With HSE06, we obtain for CdInMn (Pmmm, orthorhombic) a volume per atom of 24 Å^3/atom.

With PBEsol, we obtain for tetragonal strontium dicarbide (-2.4% biaxial strain in the (110) plane) a lowest optical-branch frequency at the BZ center (negative for an imaginary mode) of 172.2 cm-1.

Calculations on NiZnK4Se4 (C2/m, monoclinic) with HSE06 yield a formation energy from the elements of -1.0 eV atom⁻¹.

Calculations on MgRh2Li (Fm-3m, cubic) with r²SCAN yield a formation energy from the elements of -0.2 eV atom⁻¹.

With r²SCAN, we obtain for ordered MgS0.6Te0.4 (I-4m2, tetragonal) an average electron effective mass of 0.28 m_0.

Calculations on Cd2Ge2P3As (C2, monoclinic) with HISS yield a θD^el of 343.5 K.

Calculations on ZnIr2Zr (P4/mmm, tetragonal) (+1.5% biaxial strain in the (110) plane) with HSE12s yield a volume per atom of 16 Å^3/atom.

Calculations on WC-type niobium mononitride (P-6m2, hexagonal) with rMS-RPBEl yield a density of states within about 0.4 eV of the Fermi energy of 0.144 states/eV per atom.

Calculations on CsRbO2Cl (Cm) with PBEsol yield a formation energy from the elements of -1.3 eV atom⁻¹.

Calculations on AlB2N3 (Cm, monoclinic) (+2% biaxial strain in the (001) plane) with LDA yield a computed minimum direct band gap of 3.177 eV.

With vdW-DF3-opt1, we obtain for GaPSSe3 (P1) a formation energy from the elements of -0.3 eV atom⁻¹.

Calculations on Cu4AgLi5 (Cmmm, orthorhombic) (-0.75% uniaxial strain along [100]) with r²SCAN yield a volume per atom of 14 Å^3/atom.

With PBEsol, we obtain for Fr2NaScBr2Cl4 (I4/mmm) a mh* (harmonic average over directions) of 1.408 m_0, a GH of 11.36 GPa, a Young's modulus E in the Hill approximation of 28.75 GPa, an elastic stiffness c11 of 39.68 GPa and an elastic stiffness c12 of 12.65 GPa.

Calculations on Mg2HgZnTe3Se (Pm) with r²SCAN yield a D_calc of 5.196 g/cm3, an avg. NN distance rNN of 2.647 Å, a cell length a of 6.254 Å, a lattice parameter b of 4.453 Å, a unit-cell edge length c of 8.909 Å and a β (conventional cell) of 90.17 deg.

With r²SCAN, we obtain for NbZrAs (I4/mmm, tetragonal) (+0.8% biaxial strain in the (001) plane) a volume per atom of 19 Å^3/atom.

With PET-OMat-S (machine-learned potential), we obtain for PdTi2Si2 (P4/mbm, tetragonal) a lowest optical-branch frequency at the BZ center (negative for an imaginary mode) of 92.80 cm-1.

With r²SCAN, we obtain for Al3CuAs2Se2 (P-4m2, tetragonal) a formation energy from the elements of -0.7 eV atom⁻¹.

Calculations on GaAgPt2 (P4/mmm, tetragonal) with WC yield a density of states within about 0.4 eV of the Fermi energy of 0.253 states/eV per atom.

With PBEsol, we obtain for Cu3AgPt (R3m, rhombohedral) a density of states within about 0.2 eV of the Fermi energy of 0.330 states/eV per atom, a GH of 65.57 GPa, a Young's modulus E in the Hill approximation of 175.1 GPa, an elastic stiffness c11 of 313.0 GPa, an elastic stiffness c12 of 127.8 GPa and an elastic stiffness c13 of 110.6 GPa.

Calculations on YLa3Te4F4 (P2/m, monoclinic) with PET-MAD-S 1.6 (machine-learned potential) yield a volume per atom of 27 Å^3/atom.

With DD-r2SCANH, we obtain for LiNbO3-type magnesium metatitanate a computed band gap Eg of 5.6 eV. Experimentally, MgTiO3 (R-3) has a band gap of 3.7 eV (298 K).

Calculations on Ga3B2As4Sb (R3m) with r²SCAN yield a computed band gap Eg of 0.0 eV.

With r²SCAN, we obtain for ordered Ga0.75Al0.25N (R3m, rhombohedral) (+0.8% uniaxial strain along [11-20]) a volume per atom of 11 Å^3/atom.

With r²SCAN, we obtain for Al4NP2Sb (P3m1) a lowest optical-branch frequency at the BZ center (negative for an imaginary mode) of 54.39 cm-1.